First-principles data

Within WC, a (100)-oriented surface of CdCu₂S₄Si (I-42m) (slab thickness = 13.5 Å) is found to have an IP of 5.92 eV.